Computed values

1. NaNbS$_{2}$ in P6$_{3}$/mmc, hexagonal: r2SCAN elastic shear modulus 55 GPa, Young modulus 134 GPa
2. TiTa2Fe8Al in P3m1: r2SCAN theoretical density 9.32 g/cm³, decomposition energy (negative if stable) 38 meV atom⁻¹, cohesive energy per atom 5.26 eV atom⁻¹, electronic DOS g(E$_{F}$) 0.64 per eV per atom
3. S$_{3}$Zr$_{2}$ in C2/m, monoclinic: PBEsol B$_{0}$ 85 GPa
4. CrVO3 in R-3: r2SCAN+U ΔE$_{f}$ -2.44 eV atom⁻¹
5. BeN$_{2}$Sr$_{2}$ in C2/m, monoclinic: r2SCAN ΔE$_{f}$ -0.88 eV atom⁻¹
6. Ga$_{4}$Ti$_{2}$Zr in I4/mmm, tetragonal: the RPA on the bulk modulus (on r2SCAN's orbitals) B$_{0}$ (RPA) 120 GPa
7. La$_{3}$O$_{6}$V in Cmc2$_{1}$, orthorhombic: HSE06 largest local moment 1.44 Bohr magnetons, magnetic polarization J 0.15 T, energy of the lowest non-ferromagnetic order relative to the ferromagnetic state 0.0 meV per magnetic atom
8. CuAu-type BiNa: r2SCAN B$_{0}$ 32 GPa